MgRh3B (Amm2, orthorhombic), neutral interstitial boron (B_i), 30-atom cell, chemical potentials of the pure elements
functional: MS-PBEl
remark: doubtful: it includes the strain energy of another functional's geometry
formation energy: 0.12 eV

LaScH2I4 (C2/m, monoclinic)
functional: TASK
theoretical band gap: 3.11 eV